## α-cristobalite SiO2(101) with a single-silanol density of 4.9 nm⁻², band of the Si-O stretch of O bonded to Si and Sn (mixed with the Sn-O stretch of O bonded to Si and Sn; one mode per cell) at the reacting site after the step Sn-O-H* + HfCl4 → Sn-O-HfCl3* + HCl (earlier: SnCl4 binds at O-H and loses Cl as HCl, then H2O replaces the grafted group's Cl with OH, releasing HCl (three times)), simulation cell of 1.6 nm²
DFT-PBEsol results
remark: not checked against measurements; the product may have lower forms
infrared intensity per cell for polarization perpendicular to the surface: 260 km/mol